{"formula": "Bi2MnSnO6", "sg": "R3", "xc": "r²SCAN+U shifted to the HSE06 gap", "static index of refraction (electronic only)": 2.26, "electronic dielectric constant": 5.11, "index of refraction n for 589 nm light": 2.35, "birefringence Δn at long wavelengths": 0.048, "Δn at 589 nm": 0.063, "Abbe coefficient": 19}
{"formula": "NaAg3O2", "sg": "Ibam", "xc": "r²SCAN shifted to the HSE06 gap", "static index of refraction (electronic only)": 2.37, "electronic dielectric constant": 5.61, "index of refraction n for 589 nm light": 2.56, "birefringence Δn at long wavelengths": 0.096, "Δn at 589 nm": 0.168, "direct absorption onset at α = 1 μm⁻¹ [eV]": 2.28}
{"formula": "Si", "sg": "Imma", "xc": "r²SCAN shifted to the HSE06 gap", "static index of refraction (electronic only)": 3.39, "electronic dielectric constant": 11.5, "index of refraction n for 589 nm light": 3.94, "birefringence Δn at long wavelengths": 0.068, "Δn at 589 nm": 0.178, "direct absorption onset at α = 1 μm⁻¹ [eV]": 1.97, "expt.": "Si (Fd-3m): refractive index 3.5 (typical value), electronic permittivity 11.7 (from n squared)"}
{"formula": "NaMgCrF6", "sg": "P-31c", "xc": "r²SCAN+U shifted to the HSE06 gap", "static index of refraction (electronic only)": 1.43, "electronic dielectric constant": 2.04, "index of refraction n for 589 nm light": 1.44, "birefringence Δn at long wavelengths": 0.027, "Δn at 589 nm": 0.028, "Abbe coefficient": 77}